amorphous Si24Ga17Se59 was studied in r2SCAN+rVV10 (remark: a learned potential made the glass), where its mass density equals 3.909 g cm⁻³, its modulus of elasticity in tension equals 25.3 GPa, its average coordination number equals 2.87, its average bond length equals 2.359 angstrom and its energy of formation from the elements equals -0.427 eV/atom.
non-crystalline Ti0.39Te0.61O2 was studied in r2SCAN with HSE06's shift (remark: a learned potential made the glass), where its theoretical optical band gap (Tauc) equals 3.51 eV and its refractive index at 633 nm equals 2.257.
non-crystalline Y2O3-TiO2-ZrO2 (25.6 mol% TiO2 and 14.4 mol% ZrO2, balance Y2O3) was studied in r2SCAN+rVV10 (remark: a learned potential made the glass), where its mass density equals 5.127 g cm⁻³, its modulus of elasticity in tension equals 125 GPa, its mean coordination of the cations equals 6.35, its average bond length equals 2.240 angstrom and its energy of formation from the elements equals -3.76 eV/atom.
Within r2SCAN+D3, non-crystalline As15Te85 (remark: a learned potential made the glass) is found to have a theoretical bandgap without tail states of 0.85 eV.